Computed values

| Crystal | System | Theory | Work function [eV] |
|---|---|---|---|
| LuN | (001)-cut slab, about 10 Å thick, with lanthanum in place of the outermost lutetium | PBE | 1.77 |